## free-standing Hf0.5Zr0.5O2 slab (parent phase: non-polar orthorhombic Pbcn, orientation: (001), cation layers: 6), orientation given in the axes of a 5.0 × 5.7 × 5.2 Å cell, Hf planes alternating with Zr planes, 1 H2O per surface, in-plane cell area 28 Å²
PBEsol on r2SCAN+rVV10 geometries results
remark: not checked against measurements; sensitive to the arrangement of H
magnitude of the difference between its faces' vacuum levels: 0.00 eV

## t-ZrO2 (101) slab in vacuum (P42/nmc, 5 cation layers), indexed in a 3.6 × 3.6 × 5.2 Å basis, double-sided replacement of oxygen with NH, 2 per side per 45 Å² cell
r2SCAN+rVV10 results
remark: not checked against measurements; sensitive to the arrangement of H
magnitude of the difference between its faces' vacuum levels: 0.00 eV
change in ionisation energy from the bare film (from the bulk band edge, mean of both faces): -0.90 eV